crystal & space group & theory & result \\
\hline
SrCa₂N₂ & P3̄m1, trigonal & r2SCAN meta-GGA & density 3.523 g/cm³; mean distance to the nearest neighbour 2.481 Å; lattice constant a 3.973 Å; lattice constant c 6.749 Å; mean distance from the N site to its 7 nearest neighbours 2.630 Å \\
Li₂SnGeSe₄ & Cm, monoclinic & HSE06 hybrid DFT & density 4.327 g/cm³; mean distance to the nearest neighbour 2.470 Å; lattice constant a 8.670 Å; lattice constant b 9.635 Å; lattice constant c 6.261 Å; β of the conventional cell 130.1 ° \\
CuSn2 & C2/m & GGA-PBEsol & density 8.208 g/cm³; mean distance to the nearest neighbour 2.797 Å; lattice constant a 5.386 Å; lattice constant b 9.452 Å; lattice constant c 5.464 Å; β of the conventional cell 118.9 ° \\
Ta₂WN₃ & Cm, monoclinic & r2SCAN meta-GGA & density 15.40 g/cm³; mean distance to the nearest neighbour 2.203 Å; lattice constant a 7.645 Å; lattice constant b 2.916 Å; lattice constant c 5.802 Å; β of the conventional cell 101.6 ° \\